InGaZnO₄ (amorphous, quench rate = 3 K/ps), Ga atom (bonded to 5 O; 3.47 Å from the defect) at interstitial H (charge +1; as a hydroxyl; nearest metals Ga at 2.5 Å, Zn at 2.7 Å, Zn at 2.7 Å, In at 2.8 Å and Zn at 2.8 Å) / LAK on r2SCAN geometries (remark: such values missed their lab check; a learned potential made the glass) / quadrupole coupling C_Q of ⁷¹Ga 4.6 MHz
a-InGaZnO (In:Ga:Zn = 1:3:2), Ga atom (bonded to 5 O; 3.51 Å from the defect) at interstitial H (charge -1; as H on metal; nearest metals In at 1.8 Å, Ga at 2.7 Å, Ga at 2.7 Å, Zn at 2.8 Å and Zn at 2.9 Å) / r²SCAN (remark: such values missed their lab check; a learned potential made the glass; usually not the lowest form at this charge) / quadrupole coupling C_Q of ⁷¹Ga -15.5 MHz / field-gradient asymmetry η 0.11
Ga₂O₃ in the amorphous state, Ga atom (bonded to 5 O at 1.80 to 2.22 Å), melt-quench model no. 3, without defects / r²SCAN (remark: such values missed their lab check; a learned potential made the glass) / quadrupole coupling C_Q of ⁷¹Ga 23.8 MHz / field-gradient asymmetry η 0.36
a-InGaZnO (In:Ga:Zn = 1:1:2), Ga atom (with a share of the trapped electrons; neighbours O at 1.85, 1.85 and 1.87 Å; nearest metal In at 2.56 Å; 2.82 Å from the defect) at interstitial H (charge -1; as a hydroxyl; nearest metals Ga at 2.5 Å, In at 2.7 Å, Ga at 2.8 Å, In at 3.0 Å and Zn at 3.1 Å) / r²SCAN (remark: such values missed their lab check; a learned potential made the glass; the structure isn't a minimum in HSE06; metals trap two of the electrons, and in HSE06 such forms are almost never as stable as charge +1; includes a lasting rearrangement of the glass) / quadrupole coupling C_Q of ⁷¹Ga -8.1 MHz / field-gradient asymmetry η 0.37
a-InGaZnO (In:Ga:Zn = 2:2:1), Ga atom (neighbours O at 1.83, 1.89, 1.95 and 2.01 Å; H at 1.82 Å; nearest metal In at 3.03 Å; 1.82 Å from the defect) at interstitial H (charge -1; as H on metal; nearest metals Ga at 1.8 Å, In at 1.9 Å, Ga at 2.8 Å, In at 3.1 Å and In at 3.3 Å) / r²SCAN (remark: such values missed their lab check; a learned potential made the glass; usually not the lowest form at this charge) / quadrupole coupling C_Q of ⁷¹Ga 10.8 MHz / field-gradient asymmetry η 0.73
a-InGaZnO (In:Ga:Zn = 1:2:1), Ga atom (bonded to 5 O; 3.89 Å from the defect) at an O vacancy holding one H (charge +1; as H on metal; the missing O was bonded to 3 Ga; nearest metals Ga at 1.9 Å, Ga at 2.3 Å, Ga at 2.3 Å, Zn at 2.5 Å and Ga at 3.4 Å) / HSE06 on r2SCAN geometries (remark: such values missed their lab check; a learned potential made the glass; the sign means little, as η is near 1) / quadrupole coupling C_Q of ⁷¹Ga -15.2 MHz
amorphous ternary oxide containing indium and gallium in a mole ratio of 1 to 5, Ga atom (bonded to 5 O and 1 H; to 5 O without the defect; 2.03 Å from the defect) at interstitial H (charge -1; as H on metal; nearest metals Ga at 1.6 Å, Ga at 2.0 Å, Ga at 2.4 Å, In at 3.1 Å and Ga at 3.2 Å) / LAK on r2SCAN geometries (remark: such values missed their lab check; a learned potential made the glass; usually not the lowest form at this charge; the sign means little, as η is near 1) / quadrupole coupling C_Q of ⁷¹Ga 12.5 MHz